Relaxed structures from a DFT study of these cases:
- a 2-atom Nb cluster on TiN(111), with a full layer of NH in the places of the next N
- a single Nb adatom on TiN(111), with a full layer of NH in the places of the next N
- a 3-atom Nb cluster on TiN(111), with a full layer of NH in the places of the next N
- a 4-atom Nb cluster on TiN(111), with a full layer of NH in the places of the next N
- a 5-atom Nb cluster on TiN(111), with a full layer of NH in the places of the next N
- a 6-atom Nb cluster on TiN(111), with a full layer of NH in the places of the next N

They can include metastable forms and reference structures, such as a clean host or a free molecule. Learned potentials proposed many of the starting structures, and made any amorphous part.

A slab (H12N48Nb4O12Ti48, net moment 1.9 μB), relaxed in r2SCAN+rVV10 with the first 48 atoms held:
124
Lattice="10.3475 0 0 -5.1737 8.9612 0 0 0 28.9" pbc="T T F"
O 1.725 0 2
O 6.898 0 2
O -0.862 1.494 2
O 4.311 1.494 2
O 1.725 2.987 2
O 6.898 2.987 2
O -0.862 4.481 2
O 4.311 4.481 2
O -3.449 5.974 2
O 1.725 5.974 2
O -0.862 7.468 2
O 4.311 7.468 2
Ti 3.449 0 2.95
Ti 8.623 0 2.95
Ti 0.862 1.494 2.95
Ti 6.036 1.494 2.95
Ti -1.725 2.987 2.95
Ti 3.449 2.987 2.95
Ti 0.862 4.481 2.95
Ti 6.036 4.481 2.95
Ti -1.725 5.974 2.95
Ti 3.449 5.974 2.95
Ti -4.312 7.468 2.95
Ti 0.862 7.468 2.95
N 0 0 4.17
N 5.174 0 4.17
N 2.587 1.494 4.17
N 7.761 1.494 4.17
N 0 2.987 4.17
N 5.174 2.987 4.17
N -2.587 4.481 4.17
N 2.587 4.481 4.17
N 0 5.974 4.17
N 5.174 5.974 4.17
N -2.587 7.468 4.17
N 2.587 7.468 4.17
Ti 1.725 0 5.389
Ti 6.898 0 5.389
Ti -0.862 1.494 5.389
Ti 4.311 1.494 5.389
Ti 1.725 2.987 5.389
Ti 6.898 2.987 5.389
Ti -0.862 4.481 5.389
Ti 4.311 4.481 5.389
Ti -3.449 5.974 5.389
Ti 1.725 5.974 5.389
Ti -0.862 7.468 5.389
Ti 4.311 7.468 5.389
N 3.442 0 6.615
N 8.623 0 6.609
N 0.855 1.507 6.614
N 6.028 1.48 6.614
N 3.449 2.987 6.609
N 8.616 2.987 6.614
N 0.866 4.487 6.615
N 6.04 4.474 6.614
N -1.725 5.974 6.624
N 3.464 5.974 6.614
N -4.308 7.474 6.614
N 0.866 7.461 6.615
Ti -0.001 0.012 7.837
Ti 2.578 1.499 7.836
Ti 7.751 1.488 7.836
Ti 5.173 2.975 7.837
Ti 2.597 4.486 7.838
Ti 2.597 7.463 7.837
Ti -0.023 3.028 7.86
Ti 7.755 4.471 7.853
Ti 0.011 5.974 7.854
Ti 5.22 5.975 7.859
Ti -2.592 7.477 7.853
Ti -0.023 8.921 7.86
N 4.3 1.482 9.04
N 9.474 1.506 9.04
N 1.72 3.003 9.04
N 4.327 4.477 9.04
N 4.327 7.472 9.04
N 1.72 8.945 9.04
N 1.718 0.013 9.052
N 6.891 2.975 9.051
N -0.874 4.502 9.079
N -3.425 5.974 9.078
N 1.739 5.974 9.053
N -0.874 7.447 9.078
Ti 0.854 1.511 10.24
Ti 6.027 1.477 10.24
Ti -1.725 5.974 10.19
Ti 3.47 5.975 10.24
Ti 3.421 0.049 10.263
Ti 8.623 0 10.263
Ti 8.595 2.937 10.261
Ti 3.45 2.987 10.263
Ti 6.007 4.431 10.262
Ti 0.919 4.483 10.266
Ti -4.34 7.518 10.263
Ti 0.919 7.466 10.266
N 10.316 0.038 11.355
N 7.744 1.448 11.355
N 2.571 1.54 11.355
N 5.143 2.95 11.355
N 2.636 4.472 11.355
N 2.637 7.477 11.355
N 5.175 0.003 11.501
N 0.001 2.984 11.501
N 5.171 5.974 11.5
N 7.576 4.16 11.768
N 0.38 5.975 11.777
N -2.772 7.791 11.77
H 5.489 0.553 12.314
H 0.313 2.434 12.314
H 4.541 5.972 12.315
H 10.244 0.029 12.37
H 7.788 1.39 12.37
H 2.614 1.599 12.37
H 5.071 2.96 12.37
H 7.16 3.436 12.388
H 2.665 4.406 12.37
H 1.213 5.976 12.399
H 2.666 7.543 12.37
H -3.188 8.515 12.389
Nb -0.914 4.575 12.602
Nb -3.341 5.975 12.602
Nb -0.914 7.375 12.602
Nb -1.73 5.972 14.675

A slab (H12N48Nb4O12Ti48, net moment 1.9 μB), relaxed in r2SCAN+rVV10 with the first 48 atoms held:
124
Lattice="10.3475 0 0 -5.1737 8.9612 0 0 0 28.9" pbc="T T F"
O 1.725 0 2
O 6.898 0 2
O -0.862 1.494 2
O 4.311 1.494 2
O 1.725 2.987 2
O 6.898 2.987 2
O -0.862 4.481 2
O 4.311 4.481 2
O -3.449 5.974 2
O 1.725 5.974 2
O -0.862 7.468 2
O 4.311 7.468 2
Ti 3.449 0 2.95
Ti 8.623 0 2.95
Ti 0.862 1.494 2.95
Ti 6.036 1.494 2.95
Ti -1.725 2.987 2.95
Ti 3.449 2.987 2.95
Ti 0.862 4.481 2.95
Ti 6.036 4.481 2.95
Ti -1.725 5.974 2.95
Ti 3.449 5.974 2.95
Ti -4.312 7.468 2.95
Ti 0.862 7.468 2.95
N 0 0 4.17
N 5.174 0 4.17
N 2.587 1.494 4.17
N 7.761 1.494 4.17
N 0 2.987 4.17
N 5.174 2.987 4.17
N -2.587 4.481 4.17
N 2.587 4.481 4.17
N 0 5.974 4.17
N 5.174 5.974 4.17
N -2.587 7.468 4.17
N 2.587 7.468 4.17
Ti 1.725 0 5.389
Ti 6.898 0 5.389
Ti -0.862 1.494 5.389
Ti 4.311 1.494 5.389
Ti 1.725 2.987 5.389
Ti 6.898 2.987 5.389
Ti -0.862 4.481 5.389
Ti 4.311 4.481 5.389
Ti -3.449 5.974 5.389
Ti 1.725 5.974 5.389
Ti -0.862 7.468 5.389
Ti 4.311 7.468 5.389
N 3.45 0.002 6.612
N 0.862 1.494 6.617
N 6.041 1.494 6.613
N -1.723 2.988 6.612
N 3.45 2.986 6.612
N 0.861 4.48 6.612
N 6.036 4.481 6.611
N -1.727 5.979 6.613
N 3.447 5.97 6.613
N 0.862 7.468 6.611
N 6.034 7.468 6.612
N 3.45 8.96 6.612
Ti 2.596 1.494 7.841
Ti 7.769 1.494 7.832
Ti -0.004 2.995 7.841
Ti 5.176 2.991 7.831
Ti 2.583 4.473 7.832
Ti 7.756 4.481 7.831
Ti 0.002 5.979 7.831
Ti 5.176 5.97 7.831
Ti -2.591 7.475 7.832
Ti 2.582 7.468 7.831
Ti 0.002 8.957 7.831
Ti 5.169 8.954 7.841
N 4.329 1.494 9.044
N 9.472 1.494 9.036
N 1.731 2.999 9.036
N -0.871 4.496 9.044
N 4.303 7.453 9.044
N -3.442 8.949 9.036
N 6.917 2.995 9.051
N 4.309 4.461 9.052
N 1.709 5.962 9.052
N 6.883 5.986 9.052
N -0.865 7.488 9.052
N 1.743 8.954 9.051
Ti 0.862 1.494 10.151
Ti 6.039 1.494 10.24
Ti -1.726 5.977 10.24
Ti 3.448 5.972 10.24
Ti 3.475 0.03 10.286
Ti -1.712 3.025 10.286
Ti 3.475 2.958 10.286
Ti 0.824 4.488 10.287
Ti 6.036 4.481 10.291
Ti 0.862 7.468 10.291
Ti 5.998 7.461 10.287
Ti 3.462 8.924 10.287
N 5.199 0.006 11.36
N 5.199 2.982 11.36
N -2.594 4.505 11.36
N -0.017 5.993 11.36
N 5.157 5.956 11.36
N 2.579 7.444 11.36
N 2.63 1.494 11.486
N 7.762 1.494 11.482
N -0.022 3.025 11.487
N 2.587 4.481 11.482
N -2.587 7.469 11.482
N 5.152 8.924 11.487
H 7.089 1.494 12.253
H 2.923 5.063 12.253
H -2.25 6.886 12.253
H 5.162 0.004 12.376
H 5.162 2.984 12.376
H -2.578 4.472 12.376
H 0.003 5.962 12.376
H 5.176 5.986 12.376
H 2.596 7.476 12.376
Nb 1.659 0.114 12.637
Nb -0.732 1.494 12.637
Nb 1.659 2.874 12.637
H 9.237 1.498 14.553
H 1.857 3.209 14.552
H -3.316 8.745 14.552
Nb 0.867 1.496 14.754

A slab (H12N48Nb4O12Ti48, net moment 0.2 μB), relaxed in r2SCAN+rVV10 with the first 48 atoms held:
124
Lattice="10.3475 0 0 -5.1737 8.9612 0 0 0 28.9" pbc="T T F"
O 1.725 0 2
O 6.898 0 2
O -0.862 1.494 2
O 4.311 1.494 2
O 1.725 2.987 2
O 6.898 2.987 2
O -0.862 4.481 2
O 4.311 4.481 2
O -3.449 5.974 2
O 1.725 5.974 2
O -0.862 7.468 2
O 4.311 7.468 2
Ti 3.449 0 2.95
Ti 8.623 0 2.95
Ti 0.862 1.494 2.95
Ti 6.036 1.494 2.95
Ti -1.725 2.987 2.95
Ti 3.449 2.987 2.95
Ti 0.862 4.481 2.95
Ti 6.036 4.481 2.95
Ti -1.725 5.974 2.95
Ti 3.449 5.974 2.95
Ti -4.312 7.468 2.95
Ti 0.862 7.468 2.95
N 0 0 4.17
N 5.174 0 4.17
N 2.587 1.494 4.17
N 7.761 1.494 4.17
N 0 2.987 4.17
N 5.174 2.987 4.17
N -2.587 4.481 4.17
N 2.587 4.481 4.17
N 0 5.974 4.17
N 5.174 5.974 4.17
N -2.587 7.468 4.17
N 2.587 7.468 4.17
Ti 1.725 0 5.389
Ti 6.898 0 5.389
Ti -0.862 1.494 5.389
Ti 4.311 1.494 5.389
Ti 1.725 2.987 5.389
Ti 6.898 2.987 5.389
Ti -0.862 4.481 5.389
Ti 4.311 4.481 5.389
Ti -3.449 5.974 5.389
Ti 1.725 5.974 5.389
Ti -0.862 7.468 5.389
Ti 4.311 7.468 5.389
N 8.626 0 6.612
N 0.859 1.493 6.61
N 6.031 1.488 6.611
N 3.45 2.989 6.603
N 8.613 2.989 6.61
N 0.86 4.485 6.606
N 6.036 4.486 6.613
N -1.73 5.975 6.622
N 3.458 5.978 6.614
N -4.306 7.473 6.623
N 0.863 7.466 6.611
N -1.727 8.958 6.619
Ti -0.002 0.008 7.848
Ti 2.582 1.503 7.82
Ti 7.758 1.486 7.838
Ti -0.01 2.993 7.819
Ti 5.172 2.989 7.821
Ti 2.586 4.479 7.823
Ti 7.746 4.476 7.847
Ti 0 5.979 7.832
Ti 2.589 7.471 7.837
Ti 5.197 5.984 7.857
Ti -2.584 7.469 7.877
Ti -0.003 8.941 7.853
N 4.297 1.48 9.042
N 9.475 1.492 9.049
N 1.715 2.995 9.03
N 6.881 2.976 9.044
N 4.327 4.479 9.028
N 1.734 5.978 9.035
N -0.857 7.457 9.045
N 1.723 8.956 9.046
N 1.72 0.002 9.068
N -0.867 4.492 9.05
N -3.434 5.99 9.087
N 4.336 7.486 9.071
Ti 0.867 1.541 10.225
Ti 6.037 1.514 10.239
Ti 3.452 3.008 10.249
Ti 8.621 2.966 10.238
Ti 0.887 4.457 10.235
Ti 3.447 5.98 10.223
Ti 0.891 7.462 10.245
Ti 3.428 0.028 10.276
Ti 6.019 4.452 10.276
Ti -1.666 5.949 10.259
Ti 3.4 8.958 10.289
Ti -4.311 7.503 10.354
N 2.574 1.574 11.33
N 2.593 4.487 11.348
N 7.735 1.493 11.365
N -0.01 2.983 11.354
N 5.157 2.975 11.359
N 2.585 7.451 11.354
N 10.247 0.03 11.54
N 7.748 4.437 11.473
N 5.119 5.912 11.452
N -0.025 8.936 11.513
N 0.072 5.934 11.554
N -2.783 7.981 11.855
H -0.104 0.896 12.106
H 0.633 5.417 12.247
H 4.485 5.697 12.239
H 5.559 0.518 12.285
H 2.631 1.693 12.343
H -2.233 3.935 12.292
H -3.243 8.872 12.261
H 7.778 1.502 12.382
H 0.038 3.044 12.37
H 5.134 2.969 12.375
H 2.631 4.424 12.364
H 2.573 7.396 12.374
Nb -0.951 7.381 12.534
Nb -3.396 6.092 12.581
Nb 5.192 7.917 13.456
Nb -3.059 8.263 14.198

A slab (H12N48Nb4O12Ti48, net moment 0.5 μB), relaxed in r2SCAN+rVV10 with the first 48 atoms held:
124
Lattice="10.3475 0 0 -5.1737 8.9612 0 0 0 28.9" pbc="T T F"
O 1.725 0 2
O 6.898 0 2
O -0.862 1.494 2
O 4.311 1.494 2
O 1.725 2.987 2
O 6.898 2.987 2
O -0.862 4.481 2
O 4.311 4.481 2
O -3.449 5.974 2
O 1.725 5.974 2
O -0.862 7.468 2
O 4.311 7.468 2
Ti 3.449 0 2.95
Ti 8.623 0 2.95
Ti 0.862 1.494 2.95
Ti 6.036 1.494 2.95
Ti -1.725 2.987 2.95
Ti 3.449 2.987 2.95
Ti 0.862 4.481 2.95
Ti 6.036 4.481 2.95
Ti -1.725 5.974 2.95
Ti 3.449 5.974 2.95
Ti -4.312 7.468 2.95
Ti 0.862 7.468 2.95
N 0 0 4.17
N 5.174 0 4.17
N 2.587 1.494 4.17
N 7.761 1.494 4.17
N 0 2.987 4.17
N 5.174 2.987 4.17
N -2.587 4.481 4.17
N 2.587 4.481 4.17
N 0 5.974 4.17
N 5.174 5.974 4.17
N -2.587 7.468 4.17
N 2.587 7.468 4.17
Ti 1.725 0 5.389
Ti 6.898 0 5.389
Ti -0.862 1.494 5.389
Ti 4.311 1.494 5.389
Ti 1.725 2.987 5.389
Ti 6.898 2.987 5.389
Ti -0.862 4.481 5.389
Ti 4.311 4.481 5.389
Ti -3.449 5.974 5.389
Ti 1.725 5.974 5.389
Ti -0.862 7.468 5.389
Ti 4.311 7.468 5.389
N 3.451 0.002 6.609
N 8.624 0.008 6.61
N 0.863 1.494 6.623
N 6.039 1.501 6.615
N -1.714 2.992 6.622
N 3.442 2.989 6.614
N 0.864 4.475 6.625
N 6.038 4.478 6.617
N -1.717 5.967 6.612
N 3.436 5.973 6.616
N 0.86 7.466 6.61
N 6.031 7.466 6.606
Ti 2.603 1.493 7.836
Ti 5.154 2.99 7.838
Ti -2.583 4.474 7.849
Ti 0.016 5.971 7.842
Ti 5.162 5.97 7.829
Ti -2.59 7.458 7.812
Ti 2.581 7.494 7.832
Ti 5.167 8.948 7.829
Ti 0.001 8.959 7.832
Ti 7.778 1.513 7.851
Ti 0.007 2.985 7.879
Ti 2.586 4.469 7.87
N 1.721 0 9.033
N 6.901 0.005 9.033
N -0.857 1.49 9.048
N 4.311 4.468 9.047
N 6.892 5.979 9.024
N -0.864 7.476 9.035
N 4.3 7.457 9.03
N 4.318 1.526 9.054
N 1.73 2.968 9.062
N 6.929 3.007 9.072
N -0.858 4.475 9.081
N 1.707 5.944 9.071
Ti 3.473 0.008 10.226
Ti 0.856 1.442 10.245
Ti 6.067 1.464 10.172
Ti 6.025 4.511 10.203
Ti -1.718 6.029 10.228
Ti 3.45 5.997 10.2
Ti -4.294 7.443 10.229
Ti 3.426 8.918 10.231
Ti 3.438 3.011 10.294
Ti 0.87 7.478 10.273
Ti -1.674 3.028 10.395
Ti 0.793 4.42 10.377
N -2.578 7.474 11.334
N 5.19 0.037 11.359
N 7.689 4.537 11.436
N -0.01 6.041 11.359
N 5.179 6.012 11.409
N 2.581 7.453 11.375
N 2.621 1.418 11.493
N 7.753 1.474 11.515
N 5.158 8.885 11.518
N 5.122 3.055 11.606
N 2.606 4.517 11.694
H 5.349 2.147 12.044
N -0.299 3.466 11.987
H 2.386 5.449 12.072
H -2.134 4.988 12.195
H 3.065 0.932 12.293
H 7.154 1.255 12.325
H 4.64 6.218 12.28
H 5.37 8.248 12.305
H -0.027 6.15 12.37
H -2.577 7.53 12.35
H 2.588 7.519 12.393
H 0.014 8.885 12.373
Nb -0.768 1.495 12.506
Nb 1.605 2.797 12.543
H -0.661 4.16 12.664
Nb 5.983 4.579 12.918
Nb 3.979 3.725 13.397

A slab (H12N48Nb4O12Ti48, net moment 1.1 μB), relaxed in r2SCAN+rVV10 with the first 48 atoms held:
124
Lattice="10.3475 0 0 -5.1737 8.9612 0 0 0 28.9" pbc="T T F"
O 1.725 0 2
O 6.898 0 2
O -0.862 1.494 2
O 4.311 1.494 2
O 1.725 2.987 2
O 6.898 2.987 2
O -0.862 4.481 2
O 4.311 4.481 2
O -3.449 5.974 2
O 1.725 5.974 2
O -0.862 7.468 2
O 4.311 7.468 2
Ti 3.449 0 2.95
Ti 8.623 0 2.95
Ti 0.862 1.494 2.95
Ti 6.036 1.494 2.95
Ti -1.725 2.987 2.95
Ti 3.449 2.987 2.95
Ti 0.862 4.481 2.95
Ti 6.036 4.481 2.95
Ti -1.725 5.974 2.95
Ti 3.449 5.974 2.95
Ti -4.312 7.468 2.95
Ti 0.862 7.468 2.95
N 0 0 4.17
N 5.174 0 4.17
N 2.587 1.494 4.17
N 7.761 1.494 4.17
N 0 2.987 4.17
N 5.174 2.987 4.17
N -2.587 4.481 4.17
N 2.587 4.481 4.17
N 0 5.974 4.17
N 5.174 5.974 4.17
N -2.587 7.468 4.17
N 2.587 7.468 4.17
Ti 1.725 0 5.389
Ti 6.898 0 5.389
Ti -0.862 1.494 5.389
Ti 4.311 1.494 5.389
Ti 1.725 2.987 5.389
Ti 6.898 2.987 5.389
Ti -0.862 4.481 5.389
Ti 4.311 4.481 5.389
Ti -3.449 5.974 5.389
Ti 1.725 5.974 5.389
Ti -0.862 7.468 5.389
Ti 4.311 7.468 5.389
N 8.625 0.014 6.615
N 0.863 1.494 6.614
N 6.038 1.498 6.612
N -1.724 2.999 6.623
N 3.443 2.976 6.613
N 0.858 4.481 6.614
N 6.032 4.482 6.619
N -1.722 5.973 6.622
N 3.451 5.981 6.609
N -4.307 7.462 6.619
N 0.869 7.469 6.614
N -1.728 8.945 6.614
Ti 0.001 0.004 7.814
Ti 5.17 0.013 7.814
Ti 7.753 1.522 7.844
Ti 0.008 2.986 7.829
Ti 5.164 2.98 7.826
Ti 2.591 4.486 7.809
Ti 0.003 5.981 7.841
Ti 5.155 5.971 7.837
Ti 2.586 1.455 7.868
Ti 7.748 4.498 7.877
Ti -2.571 7.449 7.869
Ti 2.608 7.483 7.858
N 6.93 0.021 9.041
N 4.307 1.457 9.04
N 1.714 2.964 9.034
N 6.89 3.004 9.046
N 4.3 4.471 9.049
N 1.749 5.969 9.028
N 6.88 5.984 9.046
N 4.32 7.488 9.048
N -3.457 8.936 9.045
N -0.877 1.537 9.063
N -0.864 4.489 9.068
N -0.853 7.453 9.073
Ti 6.005 1.458 10.197
Ti 3.421 2.96 10.187
Ti 6 4.492 10.218
Ti 0.884 7.482 10.212
Ti 6.013 7.483 10.158
Ti 8.685 0.046 10.278
Ti 0.832 1.472 10.293
Ti 0.908 4.496 10.254
Ti 3.434 5.949 10.269
Ti -1.672 8.921 10.301
Ti -1.72 3.095 10.37
Ti -1.71 5.936 10.368
N 0.081 3.016 11.332
N 2.574 4.445 11.346
N 0.119 6 11.334
N 5.242 0.009 11.365
N 2.582 1.471 11.494
N 7.698 1.572 11.505
N 5.115 2.926 11.526
N 2.616 7.497 11.487
N 4.96 5.743 11.743
N -0.21 0.423 11.82
N -2.184 7.437 11.88
N -2.013 4.492 11.993
H 7.699 0.885 12.273
H 4.587 2.566 12.346
H 0.165 3.056 12.345
H 0.168 5.968 12.35
H 1.98 7.42 12.296
H 5.272 0.034 12.385
H 2.733 2.005 12.367
H 2.55 4.41 12.365
H 4.591 5.001 12.39
H -0.561 1.137 12.506
Nb 6.834 3.157 12.502
Nb 6.831 5.923 12.521
H -1.347 7.486 12.493
H -1.171 4.473 12.585
Nb 4.431 7.55 12.568
Nb -3.531 8.836 12.56

A slab (H12N48Nb4O12Ti48, net moment 1.2 μB), relaxed in r2SCAN+rVV10 with the first 48 atoms held:
124
Lattice="10.3475 0 0 -5.1737 8.9612 0 0 0 28.9" pbc="T T F"
O 1.725 0 2
O 6.898 0 2
O -0.862 1.494 2
O 4.311 1.494 2
O 1.725 2.987 2
O 6.898 2.987 2
O -0.862 4.481 2
O 4.311 4.481 2
O -3.449 5.974 2
O 1.725 5.974 2
O -0.862 7.468 2
O 4.311 7.468 2
Ti 3.449 0 2.95
Ti 8.623 0 2.95
Ti 0.862 1.494 2.95
Ti 6.036 1.494 2.95
Ti -1.725 2.987 2.95
Ti 3.449 2.987 2.95
Ti 0.862 4.481 2.95
Ti 6.036 4.481 2.95
Ti -1.725 5.974 2.95
Ti 3.449 5.974 2.95
Ti -4.312 7.468 2.95
Ti 0.862 7.468 2.95
N 0 0 4.17
N 5.174 0 4.17
N 2.587 1.494 4.17
N 7.761 1.494 4.17
N 0 2.987 4.17
N 5.174 2.987 4.17
N -2.587 4.481 4.17
N 2.587 4.481 4.17
N 0 5.974 4.17
N 5.174 5.974 4.17
N -2.587 7.468 4.17
N 2.587 7.468 4.17
Ti 1.725 0 5.389
Ti 6.898 0 5.389
Ti -0.862 1.494 5.389
Ti 4.311 1.494 5.389
Ti 1.725 2.987 5.389
Ti 6.898 2.987 5.389
Ti -0.862 4.481 5.389
Ti 4.311 4.481 5.389
Ti -3.449 5.974 5.389
Ti 1.725 5.974 5.389
Ti -0.862 7.468 5.389
Ti 4.311 7.468 5.389
N 3.458 -0.001 6.623
N 8.622 0.009 6.621
N 0.858 1.486 6.615
N 6.035 1.499 6.619
N -1.729 2.995 6.623
N 3.447 2.978 6.614
N 0.856 4.475 6.614
N 6.042 4.484 6.611
N -1.719 5.976 6.619
N 3.448 5.972 6.606
N -4.303 7.471 6.621
N 0.863 7.475 6.611
Ti 2.569 1.48 7.836
Ti -0.003 2.966 7.836
Ti 5.175 3.006 7.823
Ti 2.584 4.475 7.835
Ti 0.015 5.986 7.823
Ti 5.163 5.972 7.821
Ti 2.591 7.457 7.821
Ti -5.174 8.96 7.828
Ti 5.197 0.015 7.867
Ti 7.746 1.519 7.861
Ti -2.586 4.51 7.864
Ti -2.559 7.467 7.862
N 1.745 0.002 9.048
N 6.913 0.006 9.038
N -0.871 1.512 9.044
N 1.707 2.956 9.037
N 4.307 4.468 9.032
N -3.451 5.99 9.039
N 1.717 5.965 9.032
N 4.332 1.473 9.066
N 6.889 3.015 9.054
N -0.892 4.488 9.066
N -0.833 7.474 9.054
N 4.324 7.488 9.063
Ti 8.607 0.038 10.202
Ti 3.434 2.982 10.217
Ti 0.867 4.467 10.217
Ti 5.998 4.48 10.226
Ti 3.431 5.943 10.183
Ti 0.881 7.436 10.228
Ti -4.268 7.474 10.207
Ti 0.852 1.483 10.28
Ti 6.099 1.575 10.336
Ti 8.568 2.97 10.334
Ti -1.684 6.069 10.332
Ti -1.712 8.905 10.335
N 5.102 3.037 11.345
N 2.579 4.466 11.349
N 0.08 5.939 11.344
N 5.292 0.075 11.505
N 2.603 1.485 11.518
N -0.017 3.005 11.518
N -2.58 4.62 11.502
N 5.109 5.938 11.543
N 2.592 7.392 11.543
N 5.114 8.848 11.605
H 4.606 7.971 11.843
N 7.453 2.022 11.961
N -1.973 7.46 11.968
H 4.682 0.169 12.327
H 2.814 2.147 12.276
H 0.464 3.492 12.286
H -2.191 4.143 12.326
H 4.525 5.562 12.313
H 2.56 6.699 12.313
H 5.035 3.072 12.361
H 2.581 4.47 12.371
H 0.147 5.888 12.358
Nb 7.102 0.055 12.495
Nb 9.395 1.452 12.544
Nb -3.502 6.17 12.497
H 6.956 2.682 12.587
H -1.149 7.354 12.584
Nb -3.429 8.857 12.565

A slab (H12N48Nb4O12Ti48, net moment 1.1 μB), relaxed in RPBE with the first 48 atoms held:
124
Lattice="10.3475 0 0 -5.1737 8.9612 0 0 0 28.9" pbc="T T F"
O 1.725 0 2
O 6.898 0 2
O -0.862 1.494 2
O 4.311 1.494 2
O 1.725 2.987 2
O 6.898 2.987 2
O -0.862 4.481 2
O 4.311 4.481 2
O -3.449 5.974 2
O 1.725 5.974 2
O -0.862 7.468 2
O 4.311 7.468 2
Ti 3.449 0 2.95
Ti 8.623 0 2.95
Ti 0.862 1.494 2.95
Ti 6.036 1.494 2.95
Ti -1.725 2.987 2.95
Ti 3.449 2.987 2.95
Ti 0.862 4.481 2.95
Ti 6.036 4.481 2.95
Ti -1.725 5.974 2.95
Ti 3.449 5.974 2.95
Ti -4.312 7.468 2.95
Ti 0.862 7.468 2.95
N 0 0 4.17
N 5.174 0 4.17
N 2.587 1.494 4.17
N 7.761 1.494 4.17
N 0 2.987 4.17
N 5.174 2.987 4.17
N -2.587 4.481 4.17
N 2.587 4.481 4.17
N 0 5.974 4.17
N 5.174 5.974 4.17
N -2.587 7.468 4.17
N 2.587 7.468 4.17
Ti 1.725 0 5.389
Ti 6.898 0 5.389
Ti -0.862 1.494 5.389
Ti 4.311 1.494 5.389
Ti 1.725 2.987 5.389
Ti 6.898 2.987 5.389
Ti -0.862 4.481 5.389
Ti 4.311 4.481 5.389
Ti -3.449 5.974 5.389
Ti 1.725 5.974 5.389
Ti -0.862 7.468 5.389
Ti 4.311 7.468 5.389
N 0.859 1.487 6.647
N 3.447 2.978 6.648
N 0.855 4.475 6.648
N 6.04 4.484 6.645
N 3.449 5.973 6.637
N 0.864 7.473 6.645
N 3.459 0 6.656
N 8.623 0.009 6.654
N 6.035 1.499 6.651
N -1.73 2.995 6.655
N -1.719 5.976 6.651
N -4.304 7.472 6.653
Ti 0.001 0.002 7.884
Ti 5.201 0.014 7.922
Ti 2.57 1.48 7.893
Ti 7.747 1.52 7.915
Ti -0.004 2.966 7.893
Ti 5.176 3.004 7.879
Ti -2.588 4.513 7.92
Ti 2.585 4.477 7.881
Ti 0.013 5.986 7.88
Ti 5.162 5.973 7.878
Ti -2.558 7.469 7.915
Ti 2.592 7.456 7.878
N 6.917 0.011 9.114
N 4.333 1.471 9.143
N 9.474 1.51 9.125
N 1.702 2.948 9.116
N 6.892 3.017 9.131
N -0.894 4.489 9.143
N 4.309 4.469 9.107
N -3.449 5.995 9.114
N 1.716 5.966 9.107
N -0.833 7.478 9.133
N 4.323 7.485 9.138
N -3.43 8.96 9.126
Ti 8.611 0.026 10.288
Ti 3.435 2.989 10.301
Ti 0.871 4.471 10.3
Ti 6.004 4.484 10.325
Ti 3.428 5.938 10.277
Ti 0.882 7.444 10.327
Ti -4.28 7.47 10.29
Ti 0.846 1.469 10.395
Ti 6.097 1.574 10.434
Ti 8.578 2.976 10.423
Ti -1.684 6.067 10.433
Ti -1.71 8.916 10.422
N 5.103 3.038 11.462
N 2.578 4.466 11.469
N 0.081 5.94 11.461
N 5.291 0.085 11.646
N -2.572 4.625 11.645
N 2.608 1.488 11.657
N -0.021 3.007 11.655
N 5.103 5.928 11.689
N 2.586 7.383 11.69
N 5.09 8.806 11.791
H 4.574 7.914 11.986
N 7.458 2.019 12.098
N -1.98 7.465 12.11
H 4.645 0.194 12.444
H 2.827 2.169 12.403
H 0.459 3.533 12.403
H -2.149 4.121 12.442
H 4.507 5.525 12.441
H 2.541 6.668 12.444
H 5.029 3.083 12.482
H 2.575 4.462 12.497
H 0.163 5.895 12.48
Nb 7.092 0.051 12.636
Nb -3.502 6.161 12.638
Nb 9.406 1.448 12.685
H 6.957 2.686 12.719
H -1.147 7.357 12.723
Nb -3.436 8.873 12.696
